Simulation summary

At the PET-OMat-S (machine-learned potential) level, orthorhombic Sr₂LiAuIn₄ [Amm2] shows a formation energy of -0.45 eV per atom.
At the hybrid DFT (HSE06) level, SnFI [Pnma] shows a calculated smallest direct gap of 3.141 eV and a hole mass (harmonic mean over directions) of 0.956 m_e.
According to hybrid DFT (HSE06), cubic Cr₃Ge [Fm3̄m] (+1% equibiaxial strain in (111)) has a magnetic moment of 0.50 μB per atom.
According to SCAN+rVV10, tetragonal MgLa₂Zn₃ [P4/mmm] (under +1.5% shear between [110] and [001]) has a density of states within about 0.2 eV of the Fermi level of 0.763 states/eV per atom.
According to DFT (r2SCAN), tetragonal Al₃PAs₂ [I4̄m2] has a transverse speed of sound in a polycrystal of 3.799 km/s and an elastic Debye temperature of 448.1 K.
According to DFT (PBEsol), monoclinic Ga₅AlN₃P₃ [Cm] has a lattice constant a of 11.51 Å, a lattice constant b of 3.528 Å, a lattice constant c of 9.851 Å, a density of 4.652 g/cm³, a mean distance to the nearest neighbour of 2.071 Å and a β of the conventional cell of 114.3 °.
According to DFT (r2SCAN), Nb2MoWSe10 [P-4m2] has a density of states within about 0.4 eV of the Fermi level of 0.426 states/eV per atom.
At the LAK level, monoclinic MoPdSe₄ [P2₁/c] (remark: doubtful: it includes the strain energy of another functional's geometry) shows a formation energy of -0.19 eV per atom.